Simulation summary

Ru2Si/CdTe(110) Schottky contact; r2SCAN with HSE06 band edges (remark: this method failed a lab check: a barrier's change between two contacts on one III–V crystal; this method failed a lab check: a barrier's change between two nitrides or other such compounds on Si or Ge); n-type barrier height: 0.38 eV; p-type barrier height: 0.86 eV
BaGe6/InAs(100) Schottky contact; r2SCAN with HSE06 band edges (remark: this method failed its lab check); n-type barrier height: -0.51 eV; p-type barrier height: 0.75 eV